Simulation summary

## a-Lu0.7Hf0.3O1.65 on Si
dielectric-dependent PBE0 results
remark: a learned potential made the glass; this method failed its lab check
computed insulator gap: 5.792 eV

## β-Ga1.5Al0.5O3/β-AlGaO3 interface (substrate: β-AlGaO3(−201))
a dielectric-dependent hybrid+SOC results
electron barrier from the first layer into the second: 0.518 eV
computed first layer's gap: 5.650 eV
computed second layer's gap: 6.335 eV

## film of orthorhombic ScAlN2(100) [wurtzite (11-20)] on chalcopyrite ZnSnSb2(110)
r2SCAN+rVV10 with HSE06 band edges results
valence offset (film less substrate): -1.60 eV
conduction offset (film less substrate): 2.24 eV

## hexagonal Ti2AlC(0001)/orthorhombic LaFeO3(110) stack
r2SCAN+rVV10 with HSE06 band edges results
remark: this method failed a lab check: a barrier's change between two metals on one substrate
electron barrier: 1.24 eV
hole barrier: 2.41 eV

## cubic ZrRh3(100)/monoclinic Al2O3(100) stack
r2SCAN+rVV10 with HSE06 band edges results
remark: this method failed a lab check: a barrier's change between two metals on one substrate
electron barrier: 1.77 eV
hole barrier: 4.87 eV

## Se in place of Si at the interface of TiSi(010) on Si(110), 1.59×10¹⁴ per cm²
DFT (r2SCAN) results
remark: an idealized interface; this method failed its lab check
electron barrier: 0.21 eV
hole barrier: 0.57 eV

## substitutional Ir on the Ni site at the NiSi(010)/Si(001) interface, incorporated dose: 1.69x10^14 at/cm2
hybrid DFT (HSE06) results
remark: an idealized interface; the same calculation in r2SCAN failed its lab check
segregation energy (from the interior of NiSi): -0.45 eV
shift of the electron barrier (doped less clean): 0.07 eV

## PdCu/Ge(100) Schottky contact
r2SCAN with HSE06 band edges results
remark: this method failed its lab check
electron barrier: 0.60 eV
hole barrier: 0.05 eV

## PbI2 on SnS
r2SCAN+rVV10 results
binding energy: 12.18 meV/Å²
spacing: 3.561 Å
interface dipole: -0.073 eV

## hexagonal InN(10-10) on cubic SrO(100)
r2SCAN+rVV10 results
work of separation: 1.23 J/m²
shortest distance across: 2.24 Å
interface dipole: 2.14 eV

## film of cubic CaTe(100) on cubic BaSnO3(100)
r2SCAN+rVV10 with HSE06 band edges results
valence offset (film less substrate): 2.49 eV
conduction offset (film less substrate): 1.93 eV

## VRh on c-BN(110)
r2SCAN with HSE06 band edges results
remark: this method failed its lab check
electron barrier: 3.03 eV
hole barrier: 2.75 eV